| Compound | Space group | System | Functional | Result |
|---|---|---|---|---|
| (0 1 0)-oriented Ag3Zn3Al2 surface | No. 12 | t_film = 11.4 Å | hybrid DFT (HSE06) | electron work function 4.47 eV |
| TaWS2Te2 | No. 187 | Bi_{Te}, substitution level 1/8 | HSE06+D3(BJ) | near-Fermi-level density of states (DOS, window half-width ≈ 0.4 eV) 0.376 states/eV per atom |
| Rb2NiSb2 | Cmcm | (100) surface, 14.7 Å film | DFT (LDA) | E_vac − E_VBM 2.85 eV |
| Ag6Al | - | (101)-cut slab, around 9 Å thick, {771} surface in the parent cubic setting | DFT-PBEsol | electron work function 4.30 eV |
| LaNiGe2 | No. 62 | - | DFT (r2SCAN) | theoretical bandgap 0.00 eV |
| (0 0 1)-oriented K2CdSnS4 surface | No. 121 | t_film = 13.4 Å | TASK | E_vac − E_VBM 5.99 eV |
| epsilon-Ti2N | No. 136 | In_{Ti}, substitution level 1/16 | PET-MAD-S 1.6 (machine-learned potential) | substitution energy E_sub 3.47 eV |
| SiO2 | P6322 | H substituting for O (site 1 of 2), 1 in 24 | DFT (r2SCAN) | total spin magnetic moment of the cell 1 μB; maximum atom-resolved spin moment 0.205 μB |